Simulation summary

When the (101) facet of ThP2S6 (space group P4_2/m) (t_film = 11.3 Å) is calculated with TM, the ionization energy is 6.41 eV.

When the (100) surface of CoPd2 (space group C2/m) (19.4 Å film) is calculated with r2SCAN, the nearest-neighbor distance averaged over all atoms is 2.522 Å, the slab thickness between the outermost nuclei is 18.86 Å and the shortest interatomic distance is 2.434 Å.

When the (110) facet of CoIr3Si2 (space group Pmc2_1) (t_film = 6.9 Å) is calculated with HSEsol, the computed band gap E_g is 0.00 eV.

When neutral interstitial aluminum (Al_i) in SnAlTi2 (space group P4/mmm) (32-atom supercell, referenced to the pure elements) is calculated with r2SCAN, the formation energy is 3.47 eV.

We ran r2SCAN+rVV10 on Au14MnGe (space group Amm2) and found that its density of states within about 0.4 eV of the Fermi energy is 0.339 states/eV per atom, its degree of spin polarisation around E_F is -3.79 % and its maximum atom-resolved spin moment is 4.372 μ_B.

We ran PBEsol on a zinc atom occupying an iron lattice site (Zn_Fe) in Ni5PdPtFe (space group P4/mmm) (1 of 4 replaced) and found that its density of states within about 0.4 eV of the Fermi energy is 1.201 states/eV per atom, its degree of spin polarisation around E_F is -43.83 %, its total magnetic moment per cell is 22.2 μ_B and its maximum atom-resolved spin moment is 2.858 μ_B.

When the (110) facet of Al3CoRhIr (space group P4mm) (t_film = 4.2 Å) is calculated with PBEsol+SOC (remark: doubtful: it includes the strain energy of another functional's geometry), the surface energy σ is 2.38 J/m2.

We ran PBEsol on the (110) facet of SnS (space group I4/m) (t_film = 11.8 Å) and found that its surface energy σ is 0.14 J/m2.

We ran r2SCAN on a neutral P interstitial in Ga3PAsSb (space group P-4m2) (24-atom cell) and found that its computed maximum gap around the Fermi energy is 0.268 eV and its computed energy gap between occupied and unoccupied states is 0.000 eV.

We ran r2SCAN on the (100) surface of Co3Ag2Al (space group C2/m) (16.2 Å film) and found that its maximum atom-resolved spin moment is 1.930 μ_B.

When the (0001) surface of Sn2Se3 (space group R-3c) (6.5 Å film) is calculated with r2SCAN, the computed band gap E_g is 0.81 eV.

When a scandium atom occupying a hafnium lattice site (Sc_Hf) in Hf3La2O9 (space group I23) (1 of 6 replaced) is calculated with OFR2 (remark: doubtful: it includes the strain energy of another functional's geometry), the substitution energy E_sub is 2.78 eV.